First-principles data

With DFT (r2SCAN), we obtain for FeCo<sub>4</sub>Ga (11-20) (P3m1) a surface formation energy of 2.17 J/m².
With DFT (r2SCAN), we obtain for Fe<sub>4</sub>Ni (01-12) (R-3m) a surface formation energy of 2.45 J/m².
Calculations on Ba<sub>3</sub>O<sub>2</sub>Br (11-1) (P2<sub>1</sub>/m) with DFT (r2SCAN) yield a surface formation energy of 0.27 J/m².
With DFT (r2SCAN), we obtain for Pb<sub>3</sub>V<sub>2</sub>O<sub>8</sub> (010) (P2<sub>1</sub>/c) a surface formation energy of 0.37 J/m².